Computed values

crystal & theory & remark & electron barrier [eV] & hole barrier [eV] \\
\hline
Fm-3m HfC(100) on F-43m CuI(110) & r²SCAN+rVV10 with HSE06 band edges & this method failed a lab check: a barrier's change between two metals on one substrate & 1.97 & 0.584 \\